1. In2PSb (R3m, no. 160), neutral V_Sb defect (site 1 of 2), supercell size: 32 atoms: PBEsol mean outward shift of the defect site's first shell of neighbours -0.444 Å, largest shift of a host atom 0.668 Å